When P-6m2 WC(10-10) on P42/mnm SnO2(110) is calculated with r2SCAN+rVV10 with HSE06 band edges (remark: this method failed a lab check: a barrier's change between two metals on one substrate), the Schottky barrier height for electrons is 0.137 eV and the Schottky barrier height for holes is 2.72 eV.
We ran r2SCAN+rVV10 with HSE06 band edges on a film of α-V2C (111) on rock-salt MgO (100) (remark: this method failed a lab check: a barrier's change between two metals on one substrate) and found that its Schottky barrier height for electrons is 2.32 eV and its Schottky barrier height for holes is 4.38 eV.
We ran r2SCAN+rVV10 with HSE06 band edges on monolayer Sb2Te3 on NiTe2 (remark: this method failed a lab check: a barrier's change between two contacts, against spectra) and found that its Schottky barrier height for electrons is 0.0687 eV and its Schottky barrier height for holes is 0.665 eV.
We ran r2SCAN+rVV10 with HSE06 band edges on a film of B2 HoRh (100) on cubic BAs (100), lattice match 2 (remark: this method failed a lab check: a barrier's change between two metals on one substrate; 4f levels left out) and found that its Schottky barrier height for electrons is 1.23 eV and its Schottky barrier height for holes is 0.520 eV.
When Ir deposited on BeTe (001) is calculated with r2SCAN with HSE06 band edges (remark: this method failed a lab check: a barrier's change between two contacts on one III–V crystal; this method failed a lab check: a barrier's change between two nitrides or other such compounds on Si or Ge), the Schottky barrier height for electrons is 2.18 eV and the Schottky barrier height for holes is 0.227 eV.
We ran r2SCAN+rVV10 with HSE06 band edges on the interface between RuAl (110) and Zr-ended CaZrO3 (010) and found that its Schottky barrier height for electrons is 2.07 eV.
When LaSi deposited on SiGe (110) is calculated with r2SCAN with HSE06 band edges, the Schottky barrier height for electrons is 0.537 eV and the Schottky barrier height for holes is 0.497 eV.
When a film of cubic AuZn (100) on hexagonal GaN (10-10) is calculated with r2SCAN+rVV10 with HSE06 band edges (remark: this method failed a lab check: a barrier's change between two metals on one substrate), the Schottky barrier height for electrons is 1.55 eV and the Schottky barrier height for holes is 1.65 eV.
When Pm-3m TmTl(110) on Fm-3m LiCl(100) is calculated with r2SCAN+rVV10 with HSE06 band edges (remark: this method failed a lab check: a barrier's change between two metals on one substrate; 4f levels left out), the Schottky barrier height for electrons is 2.43 eV and the Schottky barrier height for holes is 5.46 eV.
When LuSi deposited on Si (001) is calculated with r2SCAN with HSE06 band edges, the Schottky barrier height for electrons is 0.263 eV and the Schottky barrier height for holes is 0.856 eV.
When Fm-3m Al(100) on Pm-3m ScF3(100) is calculated with r2SCAN+rVV10 with HSE06 band edges (remark: this method failed a lab check: a barrier's change between two metals on one substrate), the Schottky barrier height for electrons is 1.46 eV and the Schottky barrier height for holes is 7.34 eV.
When a film of cubic HfN (100) on cubic BeS (100) is calculated with r2SCAN+rVV10 with HSE06 band edges (remark: this method failed a lab check: a barrier's change between two metals on one substrate), the Schottky barrier height for electrons is 1.07 eV and the Schottky barrier height for holes is 3.01 eV.
When Pmmn Cu3Al(001) on I-42d ZnSiAs2(110) is calculated with r2SCAN+rVV10 with HSE06 band edges (remark: this method failed a lab check: a barrier's change between two metals on one substrate), the Schottky barrier height for electrons is 0.967 eV and the Schottky barrier height for holes is 0.727 eV.
When ZrC deposited on BeTe (001) is calculated with r2SCAN with HSE06 band edges (remark: this method failed a lab check: a barrier's change between two contacts on one III–V crystal; this method failed a lab check: a barrier's change between two nitrides or other such compounds on Si or Ge), the Schottky barrier height for electrons is 1.73 eV and the Schottky barrier height for holes is 0.675 eV.
When the interface between Cr (110) and ZrSiO4 (101) is calculated with r2SCAN+rVV10 with HSE06 band edges, the Schottky barrier height for electrons is 2.23 eV.
We ran r2SCAN+rVV10 with HSE06 band edges on a film of rutile RuO2 (100) on tetragonal ZnF2 (100), lattice match 4 (remark: this method failed a lab check: a barrier's change between two metals on one substrate) and found that its Schottky barrier height for electrons is 2.45 eV and its Schottky barrier height for holes is 3.70 eV.